Computed values

r2SCAN meta-GGA predicts that HfTa2O7 (Pnma) has a D_calc of 8.83 g/cm^3, a ΔE vs. competing phases of 16 meV atom⁻¹ and an energy of cohesion of 7.50 eV/atom.

r2SCAN meta-GGA predicts that Sr6Mg13Sb13 (P-3) has a shear modulus G of 24 GPa and a tensile modulus of 59 GPa.

DD-r2SCANH with spin-orbit coupling predicts that Na6HgTe3 (I4/mmm) has a smallest vertical gap relative to the band gap E_g, both from DD-r2SCANH of 0.00 eV.

r2SCAN meta-GGA predicts that Ti2BC (Pmma) has a shear modulus G of 170 GPa and a tensile modulus of 406 GPa.

HSE06 hybrid DFT predicts that AlGeS (R-3m) has a computed band gap of 0.97 eV.

r2SCAN meta-GGA gives Sr2Ti6N9 (P-31m) a D_calc of 4.87 g/cm^3, a ΔE vs. competing phases of 69 meV atom⁻¹, an energy of cohesion of 6.02 eV/atom and a DOS at the Fermi level of 0.20 per eV per atom.

r2SCAN meta-GGA gives CoNi7Si8 (01-2) (P-1) (ISPIN = 1) an E_vac − E_F of 4.62 eV.

r2SCAN meta-GGA gives Rb3Ni2Se4 (C2) (remark: the magnetic order is undecided) a magnetic moment per atom of 0.11 μ_B/atom.

G0W0 with spin-orbit coupling gives K2TeOF4 (Cmcm) a computed band gap of 8.21 eV.

r2SCAN meta-GGA gives Lu2Fe3O7 (Pnnm) a shear modulus G of 63 GPa and a tensile modulus of 166 GPa.

DFT (PBEsol) predicts that apatite-type Dy5Si3O12N (remark: 4f moments left out) has a magnetic moment per atom of 0.00 μ_B/atom.

r2SCAN+D4 predicts that Lu2Hf3S9 (C2/m) has a formation energy from the elements of -1.99 eV/atom.

HSE06 hybrid DFT predicts that La4Cu2WO8Se2 (Ccce) has a computed minimum direct energy gap of 2.00 eV and a computed E_gap with SO coupling of 1.90 eV.

r2SCAN meta-GGA predicts that Ba2Zr2Al7Bi (P-3m1) has a D_calc of 4.42 g/cm^3, a ΔE vs. competing phases of 126 meV atom⁻¹, an energy of cohesion of 4.08 eV/atom and a DOS at the Fermi level of 0.33 per eV per atom.

r2SCAN meta-GGA gives Mn3FeGe2 (010) (Ibam) (remark: on (010), next to Mn) an energy of dissociatively adsorbed H2O with adjacent fragments, using the r²SCAN functional of 0.14 eV.

r2SCAN+rVV10 gives K3(N3)S (Pnma) a magnetic moment per atom of 0.00 μ_B/atom.

G₀W₀@r2SCAN predicts that Ge2ON2 (Cmc21) has a computed difference between the direct and fundamental G0W0 band gaps without excitonic effects of 0.21 eV.

r2SCAN meta-GGA gives BiZnReO6 (P21212) a magnetic moment per atom of 0.00 μ_B/atom.

HSE06 hybrid DFT gives SrBe4O5 (C2) a computed band gap of 6.03 eV.

r2SCAN meta-GGA predicts that Ti2CO (R-3m) has a shear modulus G of 147 GPa and a tensile modulus of 366 GPa.

HSE06 hybrid DFT predicts that Na2Si6O13 (Aea2) has a computed band gap of 6.70 eV.

r2SCAN meta-GGA gives SrHgS2 (Pnma) a K_0 of 33 GPa.

r2SCAN+rVV10 predicts that Ta3Ir4Al2Sb3 (P-43m) has a D_calc of 12.57 g/cm^3, a ΔE vs. competing phases of 5 meV atom⁻¹ and an energy of cohesion of 6.59 eV/atom.

r2SCAN meta-GGA gives the (100) surface of Y4GaTe3 (I-43m) (remark: on (100), with the saddle 0.05 eV below the gas) a r²SCAN barrier height E_b for dissociative chemisorption of gaseous NH3 of 0.00 eV.

In the lab, CdGeAs2 (I-42d) shows a density of 5.6 g/cm³ (crystalline state). r2SCAN meta-GGA gives cadmium germanium arsenide (CdGeAs2) (Pmc21) a D_calc of 5.48 g/cm^3, a ΔE vs. competing phases of 43 meV atom⁻¹, an energy of cohesion of 2.78 eV/atom and a DOS at the Fermi level of 0.03 per eV per atom.

r2SCAN meta-GGA predicts that Fe2NiRhAs8 (001) (P-1) (slab: large) has an energy of hydrogen adsorption with the regularized-restored SCAN (r²SCAN) functional of -0.31 eV, an energy of oxygen adsorption with the regularized-restored SCAN (r²SCAN) functional of 0.97 eV and an E_ads(H) − E_ads(O) (r2SCAN) of -1.27 eV.

HSE06 hybrid DFT predicts that SnSi5 (C2/m) has a computed minimum direct energy gap of 1.14 eV and a computed E_gap with SO coupling of 0.88 eV.

r2SCAN+U+rVV10 gives WB2O6 (010) (P21212) a specific surface energy of 0.59 J/m^2.

HSE06 hybrid DFT predicts that Nd2O2Te (I4/mmm) (remark: 4f levels left out) has a computed minimum direct energy gap of 2.96 eV and a computed E_gap with SO coupling of 2.16 eV.

r2SCAN meta-GGA predicts that the (11-21) surface of LiBa3SiTe4I3 (P63) (remark: perhaps lowered by a distortion) has a specific surface energy of 0.31 J/m^2.

r2SCAN meta-GGA predicts that Pt4Ga3Ge4 (R-3m) has a D_calc of 11.16 g/cm^3, a ΔE vs. competing phases of 42 meV atom⁻¹, an energy of cohesion of 4.69 eV/atom and a DOS at the Fermi level of 0.20 per eV per atom.

r2SCAN+rVV10 gives magnesium pyrovanadate (Mg2V2O7) (P-3) a magnetic moment per atom of 0.00 μ_B/atom.